Simulation summary

- α-cristobalite SiO$_2$(101) surface with 4.9 single silanol groups per nm², band of the rock of CH3 bonded to C (mixed with the C-O stretch of O bonded to Al and C; the 2nd highest in wavenumber of 3 such; one mode per cell) at the reacting site after the step O-SiMe3* + AlMe2(OiPr) → O-AlMe(OiPr)* + SiMe4 (earlier: SiMe3(NMe2) binds at O-H and loses NMe2 as HNMe2), cell area 1.6 nm²: r2SCAN+rVV10 (remark: not checked against measurements; the product may have lower forms) absolute IR intensity A per cell (E-field perpendicular to the surface) 4.3 km/mol